DFT results

crystal  symmetry  method  remark  Debye temperature from elastic constants [K]
monoclinic Hg1 Pb1 S2 Sn4 Te4  Cm  DFT-PBEsol  -  158.0
CsLi2Sb  R-3m  PBEsol+D3(BJ)  -  215.1
Cd7HgTe8  P3m1  DFT-PBEsol  -  154.6
rhombohedral As1 La1 N1 Zn1  R3m  DFT-PBEsol  -  238.6
cubic Ba2 Cr1 Mg1 O6  Fm3̄m  DFT-r2SCAN  -  530.5
tetragonal Ag1 Au1 Pd1 Sr1  I4̄m2  DFT-PBEsol  -  182.8
Lu3AgO6  P-1  DFT-PBEsol  -  388.6
rhombohedral Ca2 Pd1 Pt3  R3̄m  PET-OMat-S (machine-learned potential)  -  260.5
trigonal lithium aluminum selenide  P3̄m1  DFT-PBEsol  -  349.6
orthorhombic Si2 Ti1 V1  Pmn2₁  DFT-PBEsol  -  655.0
orthorhombic Au1 Bi1 Cs1 Na1  Ama2  DFT-PBEsol  -  97.60
Ga2AlAs3  C222  PET-MAD-S 1.6+D3(BJ) (machine-learned potential)  -  339.7
orthorhombic ordered In₀.₈Al₀.₂As  Imm2  SevenNet-l3i5 (machine-learned potential)  -  236.1
AlWN3  P21/m  DFT-PBEsol  -  334.2
monoclinic Al1 In3 N2 P1 Sb1  Cm  PET-OMAD-S (machine-learned potential)  -  281.5
monoclinic As1 Ba4 Cu2 P1  P2/m  DFT-PBEsol  -  164.3
tetragonal Nb1 O8 Si2 Y1  I4̄m2  DFT-PBEsol  -  678.2
orthorhombic F7 In2 K1  Cmmm  DFT-PBEsol  -  322.6
orthorhombic Ag2 As1 S3  Imm2  DFT-HSE06  doubtful: it relaxed to a cell whose proportions differ from the given one's by over 8%  220.6
tetragonal Al1 Cu1 Ni1 Pd1  I4̄m2  DFT-PBEsol  -  410.8
tetragonal Hg3 Pb1 S4  I4̄2m  DFT-PBEsol  -  102.4
orthorhombic Al5 Nb3  Cmmm  DFT-PBEsol  -  503.1
tetragonal Al1 Mo1 Ru1  I4mm  DFT-PBEsol  -  516.2
tetragonal Cd1 Mg5 Sn2 Zn4  I4/mmm  PET-OMAD-S (machine-learned potential)  -  213.6